Calculated properties

PET-OMat-S (machine-learned potential) gives Ta4Cr3 (P6/mmm) (+3.6% [0001] uniaxial strain, lateral dimensions fixed) a strain-induced change in total energy of 21.44 meV atom⁻¹ and a σ (uniaxial, tension positive) of 11.31 GPa.
PBEsol gives HfNb3Ga2N2 (P3m1) a bulk modulus B of 181 GPa.
r2SCAN gives MgPb2As2 (C2/m) a calculated band gap E_g of 0.0 eV.
PBEsol predicts that Y2CuZnP2O2 (P-4m2) has a lowest q = 0 optical phonon frequency ν_opt (minus sign if imaginary) of 65.84 cm-1.
r²SCAN+rVV10+SOC predicts that MnPd2O6 (P-31m) has a maximum spin magnetic moment on a single atom of 2.849 Bohr magnetons and a largest single-atom μ_orb (magnitude) of 0.016 Bohr magnetons.
LDA gives Ba3Lu2S6 (I4/mmm) a conduction-band effective mass of 0.87 m_0.
RS-DDH predicts that lithium cyanamide (R-3m) has a calculated E_g (direct) of 6.937 eV.
HSE06 predicts that NaFeS3 (R-3) has a formation energy of -0.2 eV/atom.